Crystal  Functional  Fermi level at 700 K, above the valence-band top [eV]  Log10 of the free holes per cm³ at 700 K
monoclinic digallium triselenide  py-sc-fermi, on r²SCAN's energies with HSE06's band edges  0.57  16.0